Simulation summary

formula & space group & theory & volume per atom [Å³/atom] \\
\hline
Ba$_2$IrO$_4$ & No. 10 & DFT-PBEsol & 18.7 \\
Pd$_5$Ti$_3$ & No. 123 & DFT-r2SCAN & 15.4 \\